First-principles data

scandium aluminum gallium oxide ScAlGa2O6 (Cm) by GGA-PBEsol => density 4.950 g cm⁻³, avg. NN distance rNN 1.897 Å, length of lattice vector a 11.15 Å, unit cell dimension b 3.015 Å, lattice parameter c 6.381 Å, β (conventional cell) 106.0 degrees
GeHfN8Si4 (Pm) by GGA-PBEsol => density 4.768 g cm⁻³, avg. NN distance rNN 1.767 Å, length of lattice vector a 7.870 Å, unit cell dimension b 3.018 Å, lattice parameter c 7.885 Å, β (conventional cell) 117.8 degrees